Computed values

Task: estimate the DFT-PBEsol result for V3O4 [Fd-3m] ((001) in-plane biaxial strain of +1.2%).
Answer: ρ_calc 4.857 g/cm3, mean nearest-neighbour (NN) spacing 1.957 Å, longest V–X distance (X = first-shell neighbor) 2.042 Å and strain perpendicular to the (001) plane 1.224 %

Q: What does PBE+D3(BJ) give for HfSeTe [P3m1]?
A: The ρ_calc is 8.025 g/cm3, the mean nearest-neighbour (NN) spacing is 2.736 Å, the lattice parameter a is 3.797 Å, the unit-cell edge length c is 6.380 Å and the mean Hf-site bond distance (CN = 6) is 2.772 Å.

Q: What does DFT-r2SCAN give for Mg7S6Se [Imm2]?
A: The ρ_calc is 2.271 g/cm3, the mean nearest-neighbour (NN) spacing is 2.455 Å, the lattice parameter a is 4.026 Å, the b-axis length is 28.20 Å, the unit-cell edge length c is 5.686 Å and the mean Mg-site bond distance (CN = 4) is 2.466 Å.

Q: What does DFT-PBEsol give for ZrSiO4 [F-43m] ((110) in-plane biaxial strain of -0.5%)?
A: The ρ_calc is 2.181 g/cm3, the mean nearest-neighbour (NN) spacing is 1.678 Å, the minimum first-shell distance around Zr is 1.937 Å, the longest Zr–X distance (X = first-shell neighbor) is 1.943 Å and the strain perpendicular to the (110) plane is 0.666 %.
Measurements on unstrained ZrSiO4 (zircon, I41/amd) find a density of 4.669 g/cm³ (X-ray density).

Q: What does DFT-PBE give for CuAl [Pm-3m]?
A: The ρ_calc is 5.609 g/cm3, the mean nearest-neighbour (NN) spacing is 2.592 Å, the lattice parameter a is 2.993 Å and the minimum distance from Cu to any other atom is 2.592 Å.
In the lab, CuAl (body-centered orthorhombic) shows a density of 5.13 g/cm³.

Q: What does DFT-PBEsol give for CoCu2 [Fm-3m]?
A: The ρ_calc is 7.757 g/cm3, the mean nearest-neighbour (NN) spacing is 2.347 Å, the lattice parameter a is 5.421 Å and the mean Cu-site bond distance (CN = 4) is 2.347 Å.

Task: estimate the PBE+D3(BJ) result for PbVSSe3 [P3m1].
Answer: ρ_calc 6.598 g/cm3, mean nearest-neighbour (NN) spacing 2.623 Å, lattice parameter a 3.679 Å, unit-cell edge length c 11.32 Å and mean Pb-site bond distance (CN = 6) 2.717 Å

Q: What does DFT-PBEsol give for ordered Sc0.75Al0.25N [Cmmm]?
A: The ρ_calc is 4.294 g/cm3, the mean nearest-neighbour (NN) spacing is 2.168 Å, the lattice parameter a is 6.176 Å, the b-axis length is 8.805 Å, the unit-cell edge length c is 3.099 Å and the mean Al-site bond distance (CN = 6) is 2.144 Å.

Task: estimate the DFT-PBE result for HfSiGe2 [P3m1].
Answer: ρ_calc 5.786 g/cm3, mean nearest-neighbour (NN) spacing 2.501 Å, lattice parameter a 4.048 Å, unit-cell edge length c 21.35 Å and mean Hf-site bond distance (CN = 4) 2.640 Å

Task: estimate the DFT-r2SCAN result for WZr3Ge3Si5 [P2].
Answer: ρ_calc 6.950 g/cm3, mean nearest-neighbour (NN) spacing 2.633 Å, lattice parameter a 5.039 Å, b-axis length 8.679 Å, unit-cell edge length c 5.118 Å and conventional unit cell angle β 119.4 degrees

Task: estimate the DFT-PBEsol result for TaZrC2 [P3m1].
Answer: ρ_calc 10.44 g/cm3, mean nearest-neighbour (NN) spacing 2.258 Å, lattice parameter a 3.214 Å and unit-cell edge length c 15.80 Å

Q: What does DFT-PBEsol give for Hf2Si [I4/mcm]?
A: The ρ_calc is 11.75 g/cm3, the mean nearest-neighbour (NN) spacing is 2.705 Å, the lattice parameter a is 6.504 Å, the unit-cell edge length c is 5.147 Å and the mean Hf-site bond distance (CN = 15) is 3.145 Å.
Measurements on it find a density of 11.7 g/cm³ (C16, X-ray density) and a = 6.553, c = 5.186 Å (Al2Cu type).

Q: What does DFT-r2SCAN give for rock-salt ZnTe [Fm-3m]?
A: The ρ_calc is 6.806 g/cm3, the mean nearest-neighbour (NN) spacing is 2.866 Å, the lattice parameter a is 5.732 Å and the mean Zn-site bond distance (CN = 6) is 2.866 Å.
In experiments on ZnTe (sphalerite, F-43m), the density is 5.668 g/cm³.

Task: estimate the PBE+D3(BJ) result for Mg2PCl [R3m].
Answer: ρ_calc 1.958 g/cm3, mean nearest-neighbour (NN) spacing 2.451 Å, lattice parameter a 4.218 Å, unit-cell edge length c 18.99 Å and mean Cl-site bond distance (CN = 3) 2.612 Å

Task: estimate the DFT-PBEsol result for Rb3TaNb2O9 [Cm].
Answer: ρ_calc 6.385 g/cm3, mean nearest-neighbour (NN) spacing 2.087 Å, lattice parameter a 5.734 Å, b-axis length 17.17 Å, unit-cell edge length c 4.052 Å and conventional unit cell angle β 90.13 degrees

Task: estimate the DFT-r2SCAN result for In2B2P3As [R3m].
Answer: ρ_calc 4.636 g/cm3, mean nearest-neighbour (NN) spacing 2.183 Å, lattice parameter a 3.702 Å, unit-cell edge length c 37.95 Å and mean B-site bond distance (CN = 4) 2.150 Å